The point defect C_O (next to 4 Y) in Mo2 O7 Y2 in I41/amd (1 in 28) was studied in GGA-PBEsol, where its a-axis lattice constant equals 7.241 Å, its c equals 10.27 Å, its average bond length at the dopant site (4 nearest neighbors) equals 2.196 Å and its atomic volume change ΔΩ/Ω_0 equals 1.292 %. La2 Ni3 Si2 in C2/m was studied in HSE, where its theoretical band gap E_g equals 0.0 eV. Cr1 Ni3 in P4/mmm was studied in HISS, where its N(E) within ~0.4 eV of E_F equals 0.695 states/eV per atom. Within GGA-PBEsol, the neutral point defect V_Ge in Br6 Cs2 Ge1 in Fm-3m (36-atom cell, from the pure elements) is found to have an E_f of 4.8 eV. Within LDA, the point defect Ca_Ti in C15 TiCr2 (1 in 8) (remark: doubtful: it includes the strain energy of another functional's geometry) is found to have a ΔE_sub of 3.9 eV. Fe1 Ga3 Nb2 in P63/mmc was studied in PBEsol+DMFT, where its largest paramagnetic-state d-shell local moment at long times equals 0.888 μ_B, its maximum instantaneous local moment of a d shell equals 1.935 μ_B and its quasiparticle mass enhancement factor m*/m_b equals 1.706. Ag3 P1 Se4 in P-43n was studied in r²SCAN, where its a-axis lattice constant equals 7.258 Å. The point defect As_Se (site 1 of 3) in Ag1 La3 Se7 Si1 in P63 (1 in 28) was studied in HSE, where its theoretical widest band gap in the vicinity of the Fermi level equals 1.523 eV, its theoretical E_LUMO − E_HOMO equals 0.799 eV, its M_tot per cell equals 1 μ_B and its max. atomic spin moment m_s equals 0.313 μ_B. TaNb4 in I4/m was studied in HSE03, where its N(E) within ~0.4 eV of E_F equals 1.247 states/eV per atom. Within HSE, the point defect In_Ga in rock salt GaTe (1 in 27) (remark: doubtful) is found to have a ΔE_sub of -0.2 eV. Be1 Cd1 Se2 in Pmn21 was studied in HSE, where its theoretical lowest direct bandgap equals 2.416 eV. The point defect Ga_Sn in Rh2 Sn1 Y1 in I4/mmm (1 in 8) was studied in AM05 (remark: doubtful: it includes the strain energy of another functional's geometry), where its ΔE_sub equals 0.1 eV. Within r2SCAN+SOC, a neutral Al-on-Be antisite in BeInAlSe4 in I-4 (56-atom cell, from the pure elements) (remark: doubtful: it includes the strain energy of another functional's geometry) is found to have an E_f of 0.7 eV. Within GGA-PBEsol, the point defect C_N (next to 3 Hf, 2 N and 3 Ti) in Hf1 N3 Ti1 Zr1 in P-6m2 (1 in 24) is found to have a N(E) within ~0.4 eV of E_F of 0.276 states/eV per atom. hexagonal LaH3O3(0001) in P63/m (7.6 Å film) was studied in GGA-PBEsol, where its surface energy γ equals 0.6 J m-2. Within r²SCAN, Cd substituting for Pd (5-fold site) in Y2Pd3PtGe4 in C222 (1 in 9) is found to have a N(E) within ~0.4 eV of E_F of 0.462 states/eV per atom.